We ran PET-OMat-S (machine-learned potential) on Nb<sub>3</sub>Ta<sub>8</sub> (space group C2/m) and found that its Hill-averaged shear modulus G<sub>H</sub> is 26.19 GPa, its aggregate Young's modulus Y (VRH) is 74.97 GPa, its ν<sub>VRH</sub> is 0.431, its longitudinal acoustic velocity (polycrystalline average) is 3.895 km s⁻¹, its transverse acoustic velocity v<sub>T</sub> in polycrystalline form is 1.355 km s⁻¹ and its Debye temperature from elastic constants is 174.1 K.
We ran MACE-MPA-0 (machine-learned potential) on Al<sub>2</sub>NdLaO<sub>2</sub>Se<sub>4</sub> (space group Cm) and found that its Hill-averaged shear modulus G<sub>H</sub> is 42.10 GPa, its aggregate Young's modulus Y (VRH) is 108.2 GPa, its highest zone-center phonon frequency of the computed cell is 553.9 cm^-1, its ν<sub>VRH</sub> is 0.285, its longitudinal acoustic velocity (polycrystalline average) is 4.834 km s⁻¹ and its transverse acoustic velocity v<sub>T</sub> in polycrystalline form is 2.649 km s⁻¹.
When NaBC (space group P-6m2) is calculated with GAM, the Hill-averaged shear modulus G<sub>H</sub> is 110.7 GPa, the aggregate Young's modulus Y (VRH) is 260.9 GPa, the single-crystal elastic constant C11 is 492.1 GPa, the single-crystal elastic constant C12 is 63.77 GPa, the single-crystal elastic constant C13 is -1.35 GPa and the single-crystal elastic constant C33 is 221.3 GPa.
We ran MACE-MPA-0 (machine-learned potential) on RhCoMgCa<sub>2</sub> (space group C2/c) and found that its Hill-averaged shear modulus G<sub>H</sub> is 18.94 GPa, its aggregate Young's modulus Y (VRH) is 49.87 GPa, its highest zone-center phonon frequency of the computed cell is 268.7 cm^-1, its ν<sub>VRH</sub> is 0.316, its longitudinal acoustic velocity (polycrystalline average) is 4.181 km s⁻¹ and its transverse acoustic velocity v<sub>T</sub> in polycrystalline form is 2.167 km s⁻¹.